Relaxed structures from a DFT study of a free-standing (001) film of 10 cation layers cut from rutile (P42/mnm) TiO2; 2×2 cell, with 2 × (3 O replaced by 2 N) on each face per 84 Å² cell

They can include metastable forms, forms that only their symmetry keeps from distorting, and reference structures, such as a clean host or a free molecule. Many lattices were held, and may come from another functional. Learned potentials proposed many of the starting structures, and made any amorphous part.

A film (8 N, 68 O and 40 Ti atoms), relaxed in r2SCAN+rVV10:
116
Lattice="9.1678 0 0 0 9.1678 0 0 0 28.7" pbc="T T F"
O 6.872 0.002 6.995
O 2.289 4.586 6.995
Ti 8.415 1.028 7.555
N 1.204 1.789 7.576
N 7.956 2.8 7.576
Ti 0.746 3.561 7.555
Ti 3.831 5.612 7.555
N 5.788 6.373 7.576
N 3.372 7.383 7.576
Ti 5.33 8.145 7.555
O 3.695 0.835 9.108
O 5.466 3.754 9.108
O 8.279 5.419 9.108
O 0.882 8.338 9.108
O 8.028 0.918 9.322
Ti 2.18 1.906 9.283
Ti 6.981 2.683 9.283
O 1.132 3.671 9.322
O 3.444 5.502 9.322
Ti 6.764 6.49 9.283
Ti 2.397 7.266 9.283
O 5.716 8.255 9.322
Ti 4.673 0.206 10.543
Ti 4.488 4.382 10.543
Ti 0.089 4.79 10.543
Ti 9.072 8.966 10.543
O 5.956 1.56 10.615
O 3.204 3.029 10.615
O 1.372 6.143 10.615
O 7.788 7.613 10.615
O 1.327 1.281 10.722
O 7.834 3.308 10.722
O 5.911 5.865 10.722
O 3.25 7.891 10.722
O 3.731 0.924 12.125
O 8.204 0.854 12.11
O 0.957 3.735 12.11
O 5.43 3.664 12.125
O 3.62 5.438 12.11
O 8.315 5.508 12.125
O 0.846 8.248 12.125
O 5.541 8.319 12.11
Ti 6.913 2.235 12.213
Ti 2.248 2.354 12.213
Ti 2.329 6.819 12.213
Ti 6.832 6.938 12.213
Ti 4.54 0.01 13.52
Ti 4.62 4.579 13.52
Ti 9.124 4.594 13.52
Ti 0.036 9.163 13.52
O 1.375 1.388 13.593
O 5.987 1.412 13.627
O 3.173 3.177 13.627
O 7.785 3.2 13.593
O 1.404 5.996 13.627
O 5.959 5.972 13.593
O 3.202 7.784 13.593
O 7.757 7.761 13.627
O 3.698 0.889 15.058
O 8.258 0.914 15.098
O 0.902 3.675 15.098
O 5.462 3.7 15.058
O 3.674 5.498 15.098
O 8.282 5.473 15.058
O 0.878 8.284 15.058
O 5.486 8.259 15.098
Ti 2.283 2.338 15.169
Ti 6.877 2.25 15.169
Ti 2.293 6.834 15.169
Ti 6.866 6.922 15.169
Ti 0.058 0.029 16.475
Ti 4.642 4.613 16.475
Ti 9.101 4.56 16.475
Ti 4.517 9.144 16.475
O 1.438 1.333 16.577
O 5.951 1.444 16.563
O 3.21 3.144 16.563
O 7.722 3.256 16.577
O 6.022 5.917 16.577
O 1.367 6.028 16.563
O 7.794 7.728 16.563
O 3.138 7.84 16.577
O 8.154 0.966 17.965
O 1.007 3.622 17.965
O 3.57 5.55 17.965
O 5.591 8.206 17.965
O 3.846 0.921 18.075
Ti 2.485 2.201 18.146
Ti 6.675 2.388 18.146
O 5.315 3.668 18.075
O 8.43 5.505 18.075
Ti 7.069 6.785 18.146
Ti 2.091 6.972 18.146
O 0.731 8.252 18.075
Ti 8.775 0.111 19.403
O 1.376 1.155 19.368
O 7.785 3.434 19.368
Ti 0.386 4.478 19.403
Ti 4.191 4.695 19.403
O 5.96 5.739 19.368
O 3.201 8.018 19.368
Ti 4.97 9.062 19.403
O 6.045 1.407 19.578
O 3.115 3.183 19.578
O 1.461 5.99 19.578
O 7.699 7.766 19.578
N 8.659 1.087 21.111
Ti 1.262 1.542 21.135
Ti 7.899 3.047 21.135
N 0.503 3.502 21.111
N 4.075 5.671 21.111
Ti 5.846 6.126 21.135
Ti 3.315 7.631 21.135
N 5.087 8.086 21.111
O 2.289 0.003 21.705
O 6.873 4.587 21.705

A film (8 N, 68 O and 40 Ti atoms), relaxed in r2SCAN+rVV10:
116
Lattice="9.1678 0 0 0 9.1678 0 0 0 28.7" pbc="T T F"
O 0.384 1.306 7.013
O 3.454 7.932 7.429
Ti 7.996 0.392 7.611
N 6.33 1.226 7.604
O 7.602 7.781 7.625
Ti 0.06 4.677 7.734
O 2.71 2.675 7.793
N 1.574 5.649 7.778
Ti 4.771 0.004 7.963
Ti 1.373 1.613 8.516
Ti 2.465 7.13 8.722
Ti 2.549 4.171 8.825
N 0.711 3.479 9.028
N 8.13 5.377 8.981
O 1.133 8.563 8.993
O 3.788 0.841 9.147
O 5.492 3.663 9.18
O 3.718 5.642 9.211
O 8.332 1.061 9.276
Ti 6.594 2.231 9.34
Ti 7.096 6.982 9.253
O 5.491 8.157 9.257
Ti 4.798 4.685 10.543
O 1.438 1.391 10.565
O 3.13 3.451 10.568
Ti 8.948 4.56 10.571
O 1.345 5.854 10.599
O 6.073 6.022 10.631
O 3.12 7.785 10.583
O 7.939 7.771 10.599
Ti 0.237 9.093 10.633
O 5.924 1.325 10.714
O 7.68 3.169 10.68
Ti 4.424 9.106 10.762
Ti 2.3 2.435 11.922
Ti 2.25 6.691 11.932
O 3.656 0.919 12.133
O 8.316 0.873 12.077
O 0.849 3.634 12.075
O 5.481 3.688 12.104
O 3.743 5.547 12.109
O 8.244 5.467 12.129
O 0.947 8.256 12.116
O 5.465 8.251 12.116
Ti 6.94 2.222 12.246
Ti 6.856 6.884 12.275
O 3.169 3.214 13.535
Ti 4.566 4.53 13.499
Ti 0.017 4.577 13.545
Ti 0.056 0.074 13.563
O 1.398 1.41 13.559
O 5.99 1.376 13.618
O 7.786 3.174 13.604
O 1.405 5.949 13.551
O 5.989 5.984 13.605
O 3.193 7.781 13.601
O 7.779 7.786 13.6
Ti 4.512 9.11 13.626
Ti 2.275 2.306 15.033
O 5.469 3.691 15.033
O 8.292 5.473 15.033
Ti 2.304 6.851 15.022
O 0.887 8.275 15.043
O 3.706 0.903 15.061
O 8.28 0.908 15.074
O 0.907 3.68 15.066
O 3.679 5.489 15.069
O 5.488 8.263 15.09
Ti 6.857 2.255 15.162
Ti 6.885 6.904 15.178
Ti 4.618 4.595 16.447
Ti 0.086 0.028 16.481
O 1.448 1.344 16.527
O 3.213 3.145 16.511
Ti 9.119 4.579 16.475
O 1.375 6.031 16.52
O 3.147 7.832 16.539
Ti 4.504 9.121 16.525
O 5.963 1.439 16.558
O 7.732 3.259 16.558
O 6.03 5.915 16.555
O 7.804 7.731 16.555
O 8.169 0.967 17.941
O 1.008 3.626 17.926
O 3.586 5.549 17.927
O 5.593 8.208 17.95
O 3.852 0.924 18.06
Ti 2.491 2.23 18.06
Ti 6.688 2.395 18.126
O 5.319 3.662 18.055
O 8.444 5.51 18.06
Ti 7.074 6.783 18.137
Ti 2.098 6.945 18.057
O 0.747 8.256 18.051
O 1.382 1.169 19.324
O 7.804 3.438 19.348
O 5.967 5.737 19.349
O 3.218 8.007 19.328
Ti 8.792 0.119 19.385
Ti 0.417 4.481 19.39
Ti 4.191 4.689 19.375
Ti 4.982 9.062 19.41
O 3.098 3.194 19.533
O 1.49 5.987 19.54
O 6.057 1.405 19.563
O 7.709 7.773 19.556
N 8.68 1.098 21.084
Ti 1.289 1.552 21.086
Ti 7.918 3.051 21.113
N 0.522 3.513 21.09
N 4.075 5.653 21.085
Ti 5.842 6.114 21.12
Ti 3.3 7.614 21.082
N 5.084 8.072 21.091
O 6.879 4.581 21.687
O 2.297 9.166 21.654

A film (8 N, 68 O and 40 Ti atoms), relaxed in r2SCAN+rVV10:
116
Lattice="9.1678 0 0 0 9.1678 0 0 0 28.7" pbc="T T F"
O 2.168 4.673 6.998
O 7.078 9.105 7.035
N 3.439 7.507 7.413
Ti 5.396 8.136 7.543
O 1.339 1.908 7.599
N 8.058 2.713 7.614
Ti 0.718 3.636 7.627
Ti 3.737 5.694 7.583
N 5.758 6.351 7.568
Ti 8.519 0.887 7.699
O 0.787 8.667 8.876
N 3.553 0.632 9.045
Ti 2.586 8.183 8.979
O 5.502 3.741 9.097
O 8.259 5.36 9.058
Ti 7.014 2.679 9.283
O 3.505 5.485 9.314
Ti 6.771 6.452 9.26
O 5.777 8.235 9.304
O 7.946 0.913 9.403
Ti 2.246 1.991 9.381
O 1.127 3.706 9.354
Ti 4.52 4.434 10.489
Ti 4.708 0.182 10.605
O 5.913 1.576 10.609
O 3.249 3.01 10.614
Ti 0.065 4.832 10.586
O 7.846 7.571 10.592
Ti 9.024 8.987 10.623
O 1.329 1.324 10.743
O 7.841 3.291 10.739
O 5.926 5.857 10.724
O 1.274 6.152 10.678
O 3.287 7.839 10.687
Ti 2.359 6.823 12.018
O 8.196 0.823 12.076
O 3.726 0.91 12.138
O 0.971 3.74 12.109
O 5.454 3.668 12.137
O 3.621 5.421 12.099
O 0.866 8.285 12.118
O 5.554 8.308 12.098
Ti 6.883 2.278 12.229
O 8.273 5.482 12.163
Ti 6.843 6.912 12.231
Ti 2.25 2.352 12.259
Ti 4.61 4.575 13.51
Ti 9.166 4.596 13.545
Ti 4.508 9.134 13.549
Ti 0.035 9.153 13.545
O 1.369 1.398 13.602
O 5.997 1.401 13.626
O 3.187 3.178 13.645
O 7.807 3.174 13.594
O 1.405 5.994 13.6
O 5.954 5.984 13.595
O 3.205 7.773 13.578
O 7.768 7.756 13.627
O 3.7 0.882 15.059
O 8.267 0.903 15.097
O 0.913 3.672 15.104
O 5.476 3.7 15.054
O 3.684 5.492 15.095
O 8.284 5.466 15.061
Ti 2.278 6.801 15.067
O 0.885 8.286 15.05
O 5.492 8.252 15.1
Ti 6.867 2.235 15.161
Ti 2.294 2.325 15.2
Ti 6.869 6.913 15.181
Ti 0.061 0.02 16.486
Ti 4.653 4.607 16.469
Ti 9.104 4.552 16.487
O 1.374 6.031 16.541
Ti 4.501 9.107 16.494
O 1.445 1.328 16.584
O 5.96 1.44 16.566
O 3.222 3.141 16.57
O 7.733 3.25 16.576
O 6.033 5.914 16.581
O 7.802 7.726 16.564
O 3.143 7.834 16.566
O 8.166 0.961 17.963
O 1.02 3.621 17.967
O 3.583 5.546 17.953
O 5.599 8.202 17.965
O 3.854 0.92 18.076
Ti 6.682 2.385 18.135
O 5.324 3.667 18.074
O 8.442 5.507 18.078
Ti 2.101 6.959 18.092
O 0.737 8.249 18.073
Ti 2.494 2.197 18.165
Ti 7.078 6.782 18.155
Ti 8.785 0.108 19.405
O 1.383 1.153 19.371
O 7.797 3.433 19.363
Ti 0.406 4.483 19.408
Ti 4.2 4.697 19.396
O 5.966 5.739 19.368
O 3.212 8.013 19.355
Ti 4.98 9.059 19.409
O 6.058 1.402 19.576
O 3.128 3.18 19.585
O 1.487 5.984 19.562
O 7.708 7.765 19.583
N 8.664 1.085 21.11
Ti 1.265 1.539 21.142
Ti 7.903 3.048 21.126
N 0.511 3.5 21.112
N 4.079 5.664 21.106
Ti 5.846 6.124 21.139
Ti 3.308 7.621 21.113
N 5.086 8.079 21.109
O 6.877 4.585 21.702
O 2.285 9.16 21.698

A film (8 N, 68 O and 40 Ti atoms), relaxed in r2SCAN+rVV10:
116
Lattice="9.1678 0 0 0 9.1678 0 0 0 28.8" pbc="T T F"
O 6.854 9.16 7.005
O 2.299 4.585 7.055
Ti 8.404 1.035 7.598
N 1.18 1.784 7.62
N 7.947 2.802 7.621
Ti 0.718 3.549 7.623
Ti 3.803 5.572 7.609
O 5.795 6.343 7.634
N 3.368 7.337 7.602
Ti 5.338 8.185 7.634
O 3.685 0.817 9.104
O 5.482 3.811 9.138
O 8.288 5.428 9.149
O 0.89 8.327 9.153
Ti 2.183 1.888 9.332
Ti 6.962 2.686 9.346
Ti 2.416 7.268 9.333
O 8.025 0.907 9.362
O 1.126 3.658 9.375
O 3.453 5.505 9.379
Ti 6.754 6.483 9.379
N 5.742 8.242 9.353
Ti 4.705 0.144 10.521
O 3.215 3.013 10.643
Ti 4.481 4.363 10.612
Ti 0.091 4.799 10.6
Ti 9.077 8.956 10.582
O 5.944 1.59 10.655
O 1.381 6.144 10.655
O 7.806 7.584 10.673
O 1.331 1.266 10.768
O 7.827 3.311 10.768
O 5.919 5.857 10.801
O 3.238 7.908 10.785
O 8.195 0.844 12.146
O 0.963 3.733 12.149
O 3.62 5.433 12.148
O 3.719 0.937 12.199
O 5.423 3.665 12.185
O 8.322 5.504 12.181
O 0.84 8.24 12.175
O 5.552 8.321 12.161
Ti 6.892 2.219 12.253
Ti 2.266 2.322 12.283
Ti 2.319 6.823 12.271
Ti 6.85 6.941 12.296
Ti 4.541 0.017 13.542
Ti 0.026 0.005 13.559
O 1.363 1.39 13.636
O 7.786 3.192 13.634
Ti 4.606 4.584 13.575
Ti 9.142 4.565 13.564
O 3.204 7.777 13.643
O 5.988 1.411 13.681
O 3.168 3.187 13.684
O 1.412 5.988 13.683
O 5.955 5.975 13.652
O 7.758 7.763 13.695
O 3.692 0.89 15.108
O 8.26 0.915 15.146
O 5.468 3.707 15.108
O 8.28 5.467 15.107
O 0.883 8.283 15.096
Ti 6.888 2.27 15.213
O 0.894 3.669 15.151
O 3.682 5.507 15.158
Ti 2.299 6.847 15.221
Ti 6.84 6.91 15.243
O 5.485 8.257 15.166
Ti 2.301 2.341 15.256
Ti 0.065 0.022 16.504
Ti 4.621 4.595 16.529
Ti 9.106 4.577 16.514
Ti 4.509 9.159 16.521
O 1.441 1.322 16.633
O 5.954 1.453 16.606
O 3.224 3.159 16.598
O 7.719 3.256 16.639
O 6.022 5.909 16.649
O 1.363 6.034 16.611
O 7.794 7.72 16.62
O 3.133 7.844 16.639
O 8.15 0.956 17.994
O 1.032 3.638 18.007
O 3.558 5.541 18.026
O 5.599 8.211 18.027
O 3.879 0.936 18.133
O 8.431 5.496 18.138
O 0.705 8.233 18.121
Ti 6.66 2.39 18.179
O 5.3 3.658 18.155
Ti 7.082 6.786 18.204
Ti 2.085 6.968 18.202
Ti 2.431 2.169 18.274
Ti 8.776 0.12 19.418
N 1.366 1.129 19.438
O 7.792 3.421 19.413
O 5.946 5.747 19.424
O 3.192 8.021 19.428
Ti 4.97 9.084 19.436
Ti 0.389 4.463 19.452
Ti 4.172 4.69 19.468
O 6.105 1.39 19.649
O 1.458 5.982 19.632
O 7.716 7.756 19.649
O 3.102 3.186 19.7
O 8.638 1.084 21.156
Ti 1.315 1.544 21.155
Ti 7.865 3.078 21.185
N 0.461 3.511 21.188
N 4.068 5.697 21.176
Ti 5.833 6.158 21.176
Ti 3.323 7.645 21.192
N 5.088 8.097 21.168
O 6.872 4.577 21.744
O 2.282 0.029 21.795

A film (8 N, 68 O and 40 Ti atoms), relaxed in r2SCAN+rVV10:
116
Lattice="9.1678 0 0 0 9.1678 0 0 0 28.8" pbc="T T F"
O 6.859 9.158 7.007
O 2.304 4.583 7.054
Ti 8.41 1.032 7.603
N 1.186 1.783 7.621
N 7.953 2.801 7.62
Ti 0.724 3.546 7.619
Ti 3.807 5.572 7.611
O 5.798 6.345 7.635
N 3.371 7.339 7.6
Ti 5.342 8.185 7.632
O 3.685 0.816 9.105
O 5.483 3.814 9.135
O 8.289 5.431 9.144
O 0.893 8.333 9.155
Ti 2.185 1.889 9.336
Ti 6.964 2.69 9.341
Ti 2.416 7.274 9.329
O 8.028 0.909 9.365
O 1.129 3.66 9.373
O 3.454 5.509 9.38
Ti 6.755 6.487 9.382
N 5.744 8.244 9.353
Ti 4.707 0.144 10.521
O 3.217 3.013 10.642
Ti 4.482 4.363 10.613
Ti 0.094 4.801 10.589
Ti 9.079 8.957 10.593
O 5.946 1.591 10.652
O 1.381 6.148 10.652
O 7.808 7.586 10.675
O 1.334 1.268 10.772
O 7.829 3.313 10.764
O 5.921 5.859 10.801
O 3.239 7.91 10.786
O 8.199 0.845 12.148
O 0.967 3.735 12.145
O 3.619 5.434 12.147
O 3.722 0.938 12.201
Ti 6.901 2.208 12.243
O 5.425 3.668 12.182
O 8.323 5.506 12.176
O 0.841 8.241 12.179
O 5.553 8.322 12.161
Ti 2.274 2.31 12.289
Ti 2.326 6.825 12.264
Ti 6.855 6.94 12.301
Ti 4.55 0.013 13.542
Ti 9.154 4.561 13.543
O 1.365 1.391 13.638
O 7.788 3.193 13.63
Ti 4.611 4.579 13.576
O 3.206 7.78 13.641
Ti 0.036 9.162 13.582
O 5.99 1.412 13.676
O 3.168 3.189 13.687
O 1.412 5.991 13.68
O 5.956 5.978 13.654
O 7.759 7.766 13.697
O 3.689 0.888 15.11
O 8.26 0.918 15.148
O 0.892 3.671 15.147
O 5.468 3.706 15.103
O 8.279 5.476 15.095
O 0.883 8.291 15.109
Ti 6.9 2.278 15.193
O 3.683 5.511 15.155
Ti 2.294 6.845 15.213
O 5.484 8.261 15.168
Ti 2.309 2.347 15.266
Ti 6.833 6.91 15.25
Ti 0.053 0.035 16.54
Ti 4.509 0.004 16.523
Ti 4.621 4.6 16.529
Ti 9.098 4.587 16.483
O 1.44 1.331 16.646
O 5.955 1.451 16.595
O 3.228 3.16 16.598
O 7.717 3.262 16.628
O 6.024 5.908 16.644
O 1.367 6.034 16.602
O 7.793 7.724 16.628
O 3.136 7.843 16.644
O 8.151 0.974 17.996
O 1.037 3.655 18.004
O 3.565 5.534 18.023
O 5.604 8.208 18.033
O 3.887 0.932 18.14
O 5.308 3.653 18.15
O 8.442 5.499 18.132
O 0.717 8.231 18.117
Ti 6.663 2.362 18.152
Ti 7.08 6.823 18.223
Ti 2.091 7.008 18.179
Ti 2.421 2.139 18.295
O 7.808 3.409 19.397
Ti 0.386 4.528 19.384
Ti 4.182 4.669 19.45
O 5.966 5.734 19.435
O 3.207 8.015 19.425
Ti 8.757 0.182 19.495
N 1.373 1.109 19.456
Ti 4.978 9.074 19.454
O 6.106 1.39 19.649
O 1.472 5.983 19.634
O 7.732 7.749 19.649
O 3.094 3.187 19.704
Ti 7.868 3.039 21.137
O 0.479 3.572 21.127
N 8.659 1.147 21.215
Ti 1.326 1.517 21.2
N 4.076 5.667 21.179
Ti 5.826 6.132 21.185
Ti 3.322 7.619 21.187
N 5.1 8.063 21.166
O 6.886 4.493 21.759
O 2.309 9.145 21.793

A film (8 N, 68 O and 40 Ti atoms), relaxed in r2SCAN+rVV10:
116
Lattice="9.1678 0 0 0 9.1678 0 0 0 28.8" pbc="T T F"
O 2.323 4.59 7.005
O 6.88 9.165 7.06
Ti 8.462 1.032 7.628
N 1.232 1.781 7.628
N 7.997 2.799 7.618
Ti 0.775 3.546 7.598
Ti 3.838 5.567 7.636
N 5.805 6.416 7.608
O 3.378 7.41 7.634
Ti 5.373 8.181 7.613
O 3.69 0.771 9.145
O 5.487 3.765 9.101
O 0.882 8.32 9.146
O 8.28 5.422 9.161
Ti 6.993 2.703 9.322
Ti 6.755 6.488 9.344
O 8.049 0.929 9.377
Ti 2.214 1.907 9.361
O 1.149 3.681 9.365
N 3.43 5.513 9.353
Ti 2.418 7.272 9.373
O 5.719 8.25 9.385
Ti 4.466 4.438 10.521
Ti 4.687 0.221 10.618
O 5.961 1.574 10.641
Ti 0.1 4.796 10.583
Ti 9.085 8.953 10.604
O 3.231 2.997 10.661
O 1.368 6.17 10.673
O 7.794 7.61 10.662
O 1.347 1.27 10.771
O 7.843 3.316 10.769
O 5.934 5.843 10.788
O 3.252 7.896 10.803
O 8.21 0.851 12.149
O 3.755 0.92 12.193
O 5.458 3.649 12.195
O 0.98 3.739 12.151
O 3.622 5.433 12.161
O 8.334 5.509 12.18
O 0.851 8.246 12.181
O 5.554 8.319 12.153
Ti 6.915 2.244 12.255
Ti 2.29 2.346 12.282
Ti 2.339 6.811 12.284
Ti 6.874 6.928 12.288
Ti 4.645 4.556 13.539
Ti 0.049 0.013 13.576
O 1.386 1.389 13.635
O 7.808 3.191 13.637
Ti 9.165 4.572 13.554
O 5.969 5.978 13.649
Ti 4.586 9.15 13.583
O 6.009 1.403 13.68
O 3.189 3.179 13.688
O 1.415 5.991 13.694
O 3.217 7.781 13.652
O 7.763 7.765 13.687
O 3.708 0.883 15.113
O 0.907 3.67 15.149
O 5.486 3.701 15.106
O 8.289 5.471 15.099
O 0.892 8.289 15.111
O 8.273 0.918 15.151
Ti 6.9 2.269 15.202
O 3.69 5.511 15.162
Ti 2.307 6.841 15.228
Ti 6.851 6.899 15.242
O 5.493 8.26 15.166
Ti 2.317 2.335 15.266
Ti 0.063 0.025 16.533
Ti 4.514 0.005 16.544
Ti 4.623 4.601 16.512
Ti 9.111 4.574 16.492
O 1.454 1.327 16.646
O 5.967 1.445 16.601
O 3.24 3.154 16.597
O 7.731 3.258 16.634
O 6.034 5.909 16.641
O 1.375 6.032 16.612
O 7.804 7.721 16.624
O 3.145 7.845 16.653
O 8.162 0.972 17.999
O 1.047 3.655 18.008
O 3.574 5.532 18.028
O 5.613 8.206 18.032
O 3.901 0.928 18.146
O 8.453 5.495 18.136
O 0.728 8.227 18.122
Ti 6.674 2.364 18.161
O 5.322 3.648 18.15
Ti 7.089 6.818 18.218
Ti 2.1 7.004 18.189
Ti 2.432 2.14 18.297
O 7.822 3.406 19.403
Ti 0.396 4.526 19.391
Ti 4.2 4.664 19.445
O 5.981 5.729 19.435
O 3.222 8.011 19.429
Ti 8.77 0.177 19.491
N 1.387 1.107 19.457
Ti 4.997 9.067 19.464
O 1.477 5.983 19.645
O 7.736 7.75 19.644
O 6.116 1.388 19.656
O 3.106 3.185 19.704
Ti 7.881 3.032 21.143
O 0.492 3.567 21.131
N 8.672 1.142 21.216
Ti 1.338 1.51 21.202
N 4.09 5.661 21.18
Ti 5.839 6.124 21.186
Ti 3.335 7.612 21.19
N 5.114 8.057 21.171
O 6.899 4.486 21.763
O 2.322 9.137 21.795
